Calculated properties

According to PBEsol, UCuSb2 in P4/nmm has a density of states N(E) averaged over approximately E_F ± 0.2 eV of 1.882 states/eV per atom, a spin polarization P close to the Fermi level of 83.78 % and a largest atomic spin magnetic moment of 2.110 μ_B.
At the PBEsol level, Ti3Fe2Al in P4/mmm shows a density of states N(E) averaged over approximately E_F ± 0.2 eV of 0.732 states/eV per atom.
At the vdW-DF3-opt1 level, the (10-10) Sc2ZrO surface in P6_3/mmc (13.6 Å thick film) shows a density of states N(E) averaged over approximately E_F ± 0.2 eV of 0.988 states/eV per atom.
At the PBEsol level, the (10-10) MnFeAs surface in P-62m (5.4 Å thick film) shows a density of states N(E) averaged over approximately E_F ± 0.2 eV of 0.984 states/eV per atom, a spin polarization P close to the Fermi level of -34.65 % and a largest atomic spin magnetic moment of 3.308 μ_B.
At the HSE06 level, the (101) surface of Co2Pt3Cu in P4/mmm (7.8 Å film) shows a density of states N(E) averaged over approximately E_F ± 0.2 eV of 0.366 states/eV per atom, a spin polarization P close to the Fermi level of -10.66 % and a largest atomic spin magnetic moment of 2.439 μ_B.
At the PBEsol level, the (0001) surface of Ir3Cu2 in R-3m (10.7 Å film) shows a density of states N(E) averaged over approximately E_F ± 0.2 eV of 1.560 states/eV per atom.
According to r²SCAN, the (110) Au8Ga2Sb surface in C2/m (11.2 Å thick film) (remark: doubtful) has a density of states N(E) averaged over approximately E_F ± 0.2 eV of 0.286 states/eV per atom.
According to r²SCAN, the (001) Pd6Au3In2Sb surface in Immm (6.4 Å thick film) has a density of states N(E) averaged over approximately E_F ± 0.2 eV of 0.470 states/eV per atom.
According to LDA, a (110)-cut slab of Sc2ZrZn (approximately 9 Å thick, indexed in the ordered unit cell, with Y on the outermost Sc sites) has a density of states N(E) averaged over approximately E_F ± 0.2 eV of 1.095 states/eV per atom.
According to HSE06, FeCuAl in P4/nmm has a density of states N(E) averaged over approximately E_F ± 0.2 eV of 0.261 states/eV per atom, a spin polarization P close to the Fermi level of -21.15 % and a largest atomic spin magnetic moment of 2.875 μ_B.
According to HSEsol, the (110) Ti4CoZn3 surface in P4/mmm (8.5 Å thick film) has a density of states N(E) averaged over approximately E_F ± 0.2 eV of 0.337 states/eV per atom, a spin polarization P close to the Fermi level of -20.94 % and a largest atomic spin magnetic moment of 1.887 μ_B.
At the HSE06 level, the (110) IrRhZnSn surface in F-43m (4.4 Å thick film) (remark: doubtful) shows a density of states N(E) averaged over approximately E_F ± 0.2 eV of 0.420 states/eV per atom.
According to TASK, HfTa3Si2 in Fmm2 has a density of states N(E) averaged over approximately E_F ± 0.2 eV of 0.484 states/eV per atom.
According to r²SCAN, a (100)-cut slab of Ti2In5 (about 10 Å thick, with cadmium in place of the outermost indium) (remark: doubtful) has a density of states N(E) averaged over approximately E_F ± 0.2 eV of 0.662 states/eV per atom.
According to r²SCAN+SOC, the (110) AuAgSb surface in F-43m (18.2 Å thick film) has a density of states N(E) averaged over approximately E_F ± 0.2 eV of 0.383 states/eV per atom.
According to HSE06, the (110) MoNiP surface in Pnma (9.2 Å thick film) has a density of states N(E) averaged over approximately E_F ± 0.2 eV of 0.422 states/eV per atom.
At the GAM level, the (001) La3Pt3P2 surface in Cmcm (7.7 Å thick film) shows a density of states N(E) averaged over approximately E_F ± 0.2 eV of 0.749 states/eV per atom.
According to r²SCAN+SOC, the (10-10) Mg3Y3PtSi2 surface in P-62m (18.6 Å thick film) has a density of states N(E) averaged over approximately E_F ± 0.2 eV of 0.372 states/eV per atom.
According to HSE06, the (110) surface of CaLaYAg in P4mm (12.8 Å film) has a density of states N(E) averaged over approximately E_F ± 0.2 eV of 0.782 states/eV per atom.
At the r²SCAN+rVV10 level, MnCoCdSi in P4mm shows a density of states N(E) averaged over approximately E_F ± 0.2 eV of 0.361 states/eV per atom, a Fermi-surface average of v_F of 4.557 10⁵ m/s, a spin polarization P close to the Fermi level of -15.53 % and a largest atomic spin magnetic moment of 3.011 μ_B.
At the PBEsol level, a (100)-cut slab of Mg2Ir3Zn6 (approximately 9 Å thick, indexed in the ordered unit cell, with In on the outermost Mg sites) shows a density of states N(E) averaged over approximately E_F ± 0.2 eV of 0.496 states/eV per atom.
According to HLE17, Sc2BiS in R-3m has a density of states N(E) averaged over approximately E_F ± 0.2 eV of 0.619 states/eV per atom and a Fermi-surface average of v_F of 3.500 10⁵ m/s.
At the N12 level, the (010) HfNbNiSi2 surface in C2/m (3.8 Å thick film) shows a density of states N(E) averaged over approximately E_F ± 0.2 eV of 0.668 states/eV per atom.
At the GAM level, the (10-10) surface of WCo5 in P-62m (7.5 Å film) shows a density of states N(E) averaged over approximately E_F ± 0.2 eV of 1.388 states/eV per atom, a spin polarization P close to the Fermi level of -43.44 % and a largest atomic spin magnetic moment of 1.664 μ_B.